First-principles data

We ran PET-OMat-S (machine-learned potential) on Nb substituting for W in a sheet of WMoTe4 (1 in 6) and found that its substitution energy is -1.3 eV.
We ran r2SCAN meta-GGA on the (100) surface plane of tetragonal Zn2BeMgO4 (space group I-42m) (11.0 Å film) and found that its surface energy σ is 2.9 J/m².
When substitutional antimony on the hafnium site (Sb(Hf)) in cubic hafnium pyrovanadate (space group Pa-3) (1 in 4) is calculated with TM (remark: doubtful: it includes the strain energy of another functional's geometry), the substitution energy is 7.2 eV.
We ran r2SCAN+SOC on I substituting for Te in Sc2TeSe (space group R3m) (1 in 7) (remark: doubtful: it includes the strain energy of another functional's geometry) and found that its substitution energy is 1.1 eV.
We ran r2SCAN meta-GGA on tetragonal V4N5 (space group I4/m) and found that its heat of formation is -1.2 eV/atom.
We ran r2SCAN meta-GGA on orthorhombic ordered Hf0.7Zr0.3 (space group Immm) and found that its mean atomic volume is 22 Å³/atom.
When the (010) surface plane of monoclinic InCd2CuSe4 (space group Cm) (4.2 Å film) is calculated with r2SCAN meta-GGA, the surface energy σ is 0.3 J/m².
We ran DFT (PBEsol) on substitutional erbium on the chromium site (Er(Cr)) in hexagonal chromium disilicide (1 in 9) and found that its calculated gap between the highest occupied and lowest unoccupied levels is 0.000 eV.
When a (100)-oriented film of Sn3ScMg2 (about 9 Å thick ({110} on the underlying tetragonal axes)) is calculated with DFT (PBEsol), the WF is 3.9 eV.
We ran r2SCAN meta-GGA on orthorhombic NiNbTa (space group Fmmm) and found that its lattice parameter along the a axis is 4.851 angstrom, its lattice parameter b is 8.675 angstrom and its cell parameter along the c axis is 8.852 angstrom.
We ran DFT (PBEsol) on tetragonal Bi2CuY (space group P4/nmm) and found that its mean atomic volume is 24 Å³/atom.
We ran r2SCAN meta-GGA on the (110) surface plane of orthorhombic Hf3MgN (space group Cmcm) (9.4 Å film) and found that its nearest-neighbor distance averaged over all atoms is 2.323 angstrom, its slab thickness between the outermost nuclei is 8.341 angstrom and its minimum interatomic distance is 2.007 angstrom.
When the (11-20) surface plane of trigonal ordered Al0.5Ga0.5N (space group P3m1) (4.7 Å film) is calculated with r2SCAN meta-GGA, the surface energy σ is 2.3 J/m².
We ran HSE06 hybrid DFT on substitutional bismuth on the tellurium site (Bi(Te)) in tetragonal UAsTe (space group P4/nmm) (1 in 8) (remark: doubtful: the cells may be in different spin or electronic states, so their differences needn't come from the stated change) and found that its DOS within ~0.4 eV of EF is 0.338 states/eV per atom, its spin polarization near EF is 44.08 %, its total magnetic moment per cell is 18.66 μ_B and its maximum site-projected spin moment is 2.502 μ_B.
When substitutional copper on the palladium site (Cu(Pd)) (12-fold site) in tetragonal Pd5YSi (space group P4/mmm) (1 in 20) is calculated with DFT (PBEsol), the DOS within ~0.4 eV of EF is 0.178 states/eV per atom.
We ran HSE06 hybrid DFT on a neutral antimony-on-arsenic antisite (Sb(As)) (site 3 of 7) in rhombohedral ordered Ga0.875Al0.125As0.875Sb0.125 (space group R3m) (48-atom cell) and found that its calculated widest band gap in the vicinity of the Fermi level is 0.546 eV and its calculated gap between the highest occupied and lowest unoccupied levels is 0.546 eV.
When substitutional sodium on the strontium site (Na(Sr)) in orthorhombic TiSc2SrO6 (space group Pmn21) (1 in 4) is calculated with r2SCAN meta-GGA, the total magnetic moment per cell is 1 μ_B and the maximum site-projected spin moment is 0.591 μ_B.
When trigonal MnTiTe4 (space group P-3m1) is calculated with PBEsol+DMFT, the largest local d moment surviving at long times in the paramagnet is 3.096 μ_B and the maximum instantaneous local moment of a d shell is 3.330 μ_B.
We ran r2SCAN meta-GGA on orthorhombic ZnCdMgTe3 (space group Imm2) and found that its CBM effective mass is 0.14 m_0.
When Sb substituting for Nb (8-fold site) in Nb5Si3 (space group P63/mcm) (1 in 20) is calculated with DFT (PBEsol), the DOS within ~0.4 eV of EF is 0.707 states/eV per atom.
When a (110)-oriented film of RhMnZr2 (about 11 Å thick) is calculated with EV93, the WF is 3.5 eV.
We ran WC on cubic InRu2Ta (space group Fm-3m) and found that its DOS within ~0.2 eV of EF is 0.165 states/eV per atom and its average Fermi velocity is 2.732 10⁵ m/s.
We ran PBEsol+DMFT on tetragonal ordered RhNiAs0.5P0.5 (space group P4mm) and found that its largest local d moment surviving at long times in the paramagnet is 0.034 μ_B and its maximum instantaneous local moment of a d shell is 1.194 μ_B.
We ran HSE06 hybrid DFT on the (001) surface plane of orthorhombic HfNiAs2 (space group Pnma) (13.0 Å film) and found that its calculated band gap Eg is 0.0 eV.